{"formula": "GeH4 adsorbed on a clean amorphous InGaZnO4 surface", "case": "adsorbed as the whole molecule, 0.86 per square nanometre", "xc": "r2SCAN+rVV10", "remark": "one small patch, and a learned potential made the glass", "surface deformation energy [eV]": 0.08, "adsorbate distortion energy [eV]": 0.08, "interaction term of the adsorption energy, with adsorbate and surface in their deformed geometries [eV]": -0.80, "E_ads,nl (nonlocal dispersion part of the adsorption energy) [eV]": -0.18, "change in vibrational zero-point energy (ZPE) due to adsorption [eV]": 0.04, "largest harmonic wavenumber of the adsorbed species [cm⁻¹]": 2246}
{"formula": "NMe3 adsorbed on amorphous HfO2 with 6.7 OH per nm²", "case": "adsorbed as the whole molecule, 0.84 per square nanometre", "xc": "r2SCAN+rVV10", "remark": "one small patch, and a learned potential made the glass", "surface deformation energy [eV]": 0.27, "adsorbate distortion energy [eV]": 0.05, "interaction term of the adsorption energy, with adsorbate and surface in their deformed geometries [eV]": -1.54, "E_ads,nl (nonlocal dispersion part of the adsorption energy) [eV]": -0.47}
{"formula": "SiMe2(NMe2)2 adsorbed on amorphous SiO2 with 4.1 F per nm²", "case": "adsorbed as the whole molecule, 0.69 per square nanometre", "xc": "r2SCAN+rVV10", "remark": "one small patch, and a learned potential made the glass; the surface is metastable, as it has a lower form", "surface deformation energy [eV]": 0.02, "adsorbate distortion energy [eV]": 0.07, "interaction term of the adsorption energy, with adsorbate and surface in their deformed geometries [eV]": -0.77, "E_ads,nl (nonlocal dispersion part of the adsorption energy) [eV]": -0.56}
{"formula": "GeCl4/Si(100) adsorption system, bare p(2×2) substrate with buckled dimers", "case": "adsorbed as the whole molecule, 0.85 per square nanometre", "xc": "r2SCAN+rVV10", "remark": "at best metastable, as a reacted form is lower in r2SCAN+rVV10", "surface deformation energy [eV]": 0.01, "adsorbate distortion energy [eV]": 0.01, "interaction term of the adsorption energy, with adsorbate and surface in their deformed geometries [eV]": -0.48, "E_ads,nl (nonlocal dispersion part of the adsorption energy) [eV]": -0.31, "change in vibrational zero-point energy (ZPE) due to adsorption [eV]": 0.01, "largest harmonic wavenumber of the adsorbed species [cm⁻¹]": 452}
{"formula": "CF2 adsorbed at the a-Al2O3 surface with an F density of 7.2 per nm²", "case": "adsorbed as the whole molecule, 0.90 per square nanometre", "xc": "r2SCAN+rVV10", "remark": "one small patch, and a learned potential made the glass; the surface is metastable, as it has a lower form; at best metastable, as a reacted form is lower in r2SCAN+rVV10", "surface deformation energy [eV]": 0.24, "adsorbate distortion energy [eV]": 0.06, "interaction term of the adsorption energy, with adsorbate and surface in their deformed geometries [eV]": -1.43, "E_ads,nl (nonlocal dispersion part of the adsorption energy) [eV]": -0.13, "change in vibrational zero-point energy (ZPE) due to adsorption [eV]": 0.08, "largest harmonic wavenumber of the adsorbed species [cm⁻¹]": 1348}
{"formula": "MeCHO adsorbed on Ru(0001), with a quarter layer of O in hcp hollows (2×2)", "case": "coverage 0.99 per nm², intact", "xc": "r2SCAN+rVV10", "surface deformation energy [eV]": 0.03, "adsorbate distortion energy [eV]": 0.04, "interaction term of the adsorption energy, with adsorbate and surface in their deformed geometries [eV]": -1.28, "E_ads,nl (nonlocal dispersion part of the adsorption energy) [eV]": -0.28}
{"formula": "methanol adsorbed on clean Al(111)", "case": "adsorbed as the whole molecule, 0.91 per square nanometre", "xc": "r2SCAN+rVV10", "surface deformation energy [eV]": 0.07, "adsorbate distortion energy [eV]": 0.03, "interaction term of the adsorption energy, with adsorbate and surface in their deformed geometries [eV]": -0.67, "E_ads,nl (nonlocal dispersion part of the adsorption energy) [eV]": -0.16, "change in vibrational zero-point energy (ZPE) due to adsorption [eV]": 0.04, "largest harmonic wavenumber of the adsorbed species [cm⁻¹]": 3620}
{"formula": "TaCl5 adsorbed on Mo(110), with half a layer of O in threefold hollows (2×1)", "case": "coverage 0.89 per nm², intact", "xc": "r2SCAN+rVV10", "remark": "at best metastable, as a reacted form is lower in r2SCAN+rVV10", "surface deformation energy [eV]": 0.67, "adsorbate distortion energy [eV]": 2.09, "interaction term of the adsorption energy, with adsorbate and surface in their deformed geometries [eV]": -4.89, "E_ads,nl (nonlocal dispersion part of the adsorption energy) [eV]": -0.77, "change in vibrational zero-point energy (ZPE) due to adsorption [eV]": 0.02, "largest harmonic wavenumber of the adsorbed species [cm⁻¹]": 400}
{"formula": "adsorption structure of CO2 on unterminated cubic TaN(100), distorted", "case": "adsorbed as the whole molecule, 0.65 per square nanometre", "xc": "r2SCAN+rVV10", "remark": "the thin slab distorts; the surface is metastable, as it has a lower form; a bond of the surface opens", "surface deformation energy [eV]": 2.27, "adsorbate distortion energy [eV]": 5.02, "interaction term of the adsorption energy, with adsorbate and surface in their deformed geometries [eV]": -9.54, "E_ads,nl (nonlocal dispersion part of the adsorption energy) [eV]": -0.20, "change in vibrational zero-point energy (ZPE) due to adsorption [eV]": 0.03, "largest harmonic wavenumber of the adsorbed species [cm⁻¹]": 1140}
{"formula": "SiMe2(NMe2)2 adsorbed on Si0.5Ge0.5(100)-(2×1), with one H on each dimer atom", "case": "adsorbed as the whole molecule, 0.82 per square nanometre", "xc": "r2SCAN+rVV10", "remark": "one random arrangement of the alloy", "surface deformation energy [eV]": 0.00, "adsorbate distortion energy [eV]": 0.02, "interaction term of the adsorption energy, with adsorbate and surface in their deformed geometries [eV]": -0.55, "E_ads,nl (nonlocal dispersion part of the adsorption energy) [eV]": -0.43}
{"formula": "atomic O adsorbed on fluorinated bixbyite Y2O3(111), with 9.3 F per nm²", "case": "surface coverage 0.52 /nm²", "xc": "r2SCAN+rVV10", "remark": "one of several forms of this termination", "surface deformation energy [eV]": 0.45, "interaction term of the adsorption energy, with adsorbate and surface in their deformed geometries [eV]": -2.91, "E_ads,nl (nonlocal dispersion part of the adsorption energy) [eV]": -0.09, "change in vibrational zero-point energy (ZPE) due to adsorption [eV]": 0.08, "largest harmonic wavenumber of the adsorbed species [cm⁻¹]": 963}
{"formula": "MeOH adsorbed on bare In0.5Ga0.5As(110)", "case": "coverage 0.69 per nm², intact", "xc": "r2SCAN+rVV10", "remark": "the alloy is an ordered stand-in", "surface deformation energy [eV]": 0.14, "adsorbate distortion energy [eV]": 0.03, "interaction term of the adsorption energy, with adsorbate and surface in their deformed geometries [eV]": -1.20, "E_ads,nl (nonlocal dispersion part of the adsorption energy) [eV]": -0.17, "change in vibrational zero-point energy (ZPE) due to adsorption [eV]": 0.05, "largest harmonic wavenumber of the adsorbed species [cm⁻¹]": 3418}
{"formula": "MoOCl4 on hydroxylated anatase TiO2(001) with 4.7 terminal OH per nm²", "case": "adsorbed as the whole molecule, 0.78 per square nanometre", "xc": "r2SCAN+rVV10", "remark": "the real surface's reconstruction is left out", "surface deformation energy [eV]": 0.21, "adsorbate distortion energy [eV]": 0.25, "interaction term of the adsorption energy, with adsorbate and surface in their deformed geometries [eV]": -1.60, "E_ads,nl (nonlocal dispersion part of the adsorption energy) [eV]": -0.43, "change in vibrational zero-point energy (ZPE) due to adsorption [eV]": 0.02, "largest harmonic wavenumber of the adsorbed species [cm⁻¹]": 1042}
{"formula": "tBuCOOH adsorbed on bare TiN(100)", "case": "adsorbed as the whole molecule, 0.86 per square nanometre", "xc": "r2SCAN+rVV10", "remark": "at best metastable, as a reacted form is lower in r2SCAN+rVV10", "surface deformation energy [eV]": 1.02, "adsorbate distortion energy [eV]": 2.92, "interaction term of the adsorption energy, with adsorbate and surface in their deformed geometries [eV]": -5.25, "E_ads,nl (nonlocal dispersion part of the adsorption energy) [eV]": -0.59}
{"formula": "NiCp2 adsorbed on bare Ir(111)", "case": "adsorbed as the whole molecule, 0.98 per square nanometre", "xc": "r2SCAN+rVV10", "remark": "partly dissociated, with a bond stretched by over 18%", "surface deformation energy [eV]": 0.41, "adsorbate distortion energy [eV]": 4.41, "interaction term of the adsorption energy, with adsorbate and surface in their deformed geometries [eV]": -7.51, "E_ads,nl (nonlocal dispersion part of the adsorption energy) [eV]": -1.18}
{"formula": "TiCl4 adsorbed on the clean m-ZrO2(001) surface", "case": "adsorbed as the whole molecule, 0.93 per square nanometre", "xc": "r2SCAN+rVV10", "remark": "the surface is metastable, as it has a lower form; at best metastable, as a reacted form is lower in r2SCAN+rVV10", "surface deformation energy [eV]": 2.04, "adsorbate distortion energy [eV]": 2.30, "interaction term of the adsorption energy, with adsorbate and surface in their deformed geometries [eV]": -7.39, "E_ads,nl (nonlocal dispersion part of the adsorption energy) [eV]": -0.63, "change in vibrational zero-point energy (ZPE) due to adsorption [eV]": 0.04, "largest harmonic wavenumber of the adsorbed species [cm⁻¹]": 825}